DFT results

Ga₂YSr (P4/mmm, No. 123) | DFT (r2SCAN) | mean Sr Bader volume: 21.0 Å³ | mean Y Bader volume: 17.5 Å³ | mean Ga Bader volume: 32.3 Å³
AuS2Cl2 (P-1) | r²SCAN+rVV10 | energy above hull (E_hull): 0.0 meV per atom | E_coh: 2.80 eV per atom | mass density: 4.38 g/cm^3 | ΔHf (incl. SOC): -0.282 eV per atom